Calculated properties

WMoO6, nanosheet / HSEsol (remark: doubtful) / electron affinity (EA): 7.7 eV
MgI2, nanosheet / DFT (PBE) / electron affinity (EA): 2.6 eV
BiCl3, nanosheet, with the lattice vectors of YCl3 / HSEsol / electron affinity (EA): 4.0 eV
BiAsSTe2, nanosheet / PBEsol+D3(BJ) (remark: doubtful) / electron affinity (EA): 4.2 eV